DFT results

Ti3SiC(001) surface in Pnma, No. 62 (5.9 Å thick) was studied in DFT-HSE06 (remark: doubtful: it includes the strain energy of another functional's geometry), where its surface formation energy equals 2.54 J/m².
Within DFT-r2SCAN, InCu2Lu2 in P4/mbm, No. 127 is found to have a cell length a of 7.292 angstrom, a c of 3.708 angstrom, a D_calc of 9.969 g/cm3, a ⟨dNN⟩ of 2.716 angstrom and a minimum atomic pair distance r_min of 2.514 angstrom.
Within DFT-PBEsol, Bi replacing Co (Bi_Co) in CoHfSi in Pnma, No. 62 (substitution level 1/8) is found to have an electronic density of states near the Fermi level (within about 0.4 eV) of 0.609 states/eV per atom.
Al2InAs3 in Cm, No. 8 was studied in DFT-PBEsol, where its electron effective mass equals 0.07 m_e.
Within r2SCAN+D3(BJ)-ATM, the neutral He interstitial (He_i) in VHfSi2O7 in C2, No. 5 (33 atoms per supercell) is found to have a total magnetic moment per cell of 9 Bohr magnetons and a highest spin magnetic moment among all atomic sites of 2.392 Bohr magnetons.
Within DFT-HSE06, PdRh4Ti5(101) surface in P4/mmm, No. 123 (11.5 Å thick) is found to have a calculated VBM–CBM gap of 0.00 eV.
Sn substituting for As in PdAsO4 in I41md (1 in 6) was studied in r2SCAN+SOC (remark: doubtful: it includes the strain energy of another functional's geometry), where its energy of substitution equals -2.10 eV.
Within SevenNet-0 (machine-learned potential), Cd replacing Cr (Cd_Cr) (4-fold site) in Cr23C6 in Fm-3m, No. 225 (substitution level 1/23) is found to have an energy of substitution of 1.24 eV.